First-principles data

Task: estimate the LDA result for AuBiH4 [Cmmm, No. 65] (at 4.5 GPa).
Answer: electronic density of states near the Fermi level (within about 0.2 eV) 0.222 states/eV per atom

Q: What does LDA give for LaSe [Fm-3m, No. 225] (on the lattice of LaS)?
A: The electronic density of states near the Fermi level (within about 0.2 eV) is 0.527 states/eV per atom and the mean Fermi speed is 7.519 10⁵ m/s.

Task: estimate the PBEsol result for a sheet of NbSSe (+1.5% biaxial strain in its plane).
Answer: electronic density of states near the Fermi level (within about 0.2 eV) 0.922 states/eV per atom, strain energy per atom 5.580 meV/atom and mean in-plane stress (σ_xx + σ_yy)/2 (negative in compression) 1.988 N/m

Q: What does LDA give for WSiC2 [P63mc] (+3% biaxial strain in the (0001) plane, other dimensions held)?
A: The electronic density of states near the Fermi level (within about 0.2 eV) is 0.486 states/eV per atom.

Q: What does LDA give for YSnGe [Cmcm] (on the lattice of YAlGe)?
A: The electronic density of states near the Fermi level (within about 0.2 eV) is 0.384 states/eV per atom.

Task: estimate the WC result for AuNiB [Pmn21, No. 31].
Answer: electronic density of states near the Fermi level (within about 0.2 eV) 0.185 states/eV per atom

Task: estimate the r²SCAN result for a sheet of WNbTe4.
Answer: electronic density of states near the Fermi level (within about 0.2 eV) 0.329 states/eV per atom

Task: estimate the revPBE result for LiZn2 [P6/mmm, No. 191].
Answer: electronic density of states near the Fermi level (within about 0.2 eV) 0.275 states/eV per atom, mean Fermi speed 9.817 10⁵ m/s, Hill shear modulus 29.85 GPa, Young's modulus (Voigt–Reuss–Hill average) 74.71 GPa, elastic modulus C11 124.7 GPa and elastic modulus C12 28.80 GPa

Q: What does PBE give for AsTe [Fm-3m] (+0.5% biaxial strain in the (001) plane)?
A: The electronic density of states near the Fermi level (within about 0.2 eV) is 0.525 states/eV per atom and the mean Fermi speed is 14.98 10⁵ m/s.

Q: What does revTPSS give for VMoN2 [P-6m2, No. 187]?
A: The electronic density of states near the Fermi level (within about 0.2 eV) is 0.607 states/eV per atom.

Task: estimate the PBE result for PdNiGeSi [Pmn21] (-3% biaxial strain in the (001) plane).
Answer: electronic density of states near the Fermi level (within about 0.2 eV) 0.307 states/eV per atom

Q: What does r2SCAN+SOC give for Th2Sn [I4/mcm, No. 140]?
A: The electronic density of states near the Fermi level (within about 0.2 eV) is 0.699 states/eV per atom.

Q: What does PBE give for HfNb4C5 [R-3m] (+2.4% biaxial strain in the (0001) plane, other dimensions held) (remark: doubtful)?
A: The electronic density of states near the Fermi level (within about 0.2 eV) is 0.251 states/eV per atom.

Q: What does LDA give for TaNbCo6 [Fm-3m, No. 225] (remark: doubtful: the average over energy may be far from the value at the Fermi level itself, and can even change the other way)?
A: The electronic density of states near the Fermi level (within about 0.2 eV) is 0.972 states/eV per atom.

Q: What does PBEsol give for ReMoO6 [P4/mmm, No. 123] (+2.4% biaxial strain in the (001) plane, other dimensions held)?
A: The electronic density of states near the Fermi level (within about 0.2 eV) is 0.168 states/eV per atom and the average of the two in-plane principal stresses (tension taken as positive) is 13.91 GPa.

Task: estimate the LAK result for ZrVN2 [P4/mmm] (remark: not the ground state).
Answer: electronic density of states near the Fermi level (within about 0.2 eV) 0.348 states/eV per atom, mean Fermi speed 4.444 10⁵ m/s, spin polarization near the Fermi level 47.71 % and largest local spin magnetic moment μ_spin 1.923 μB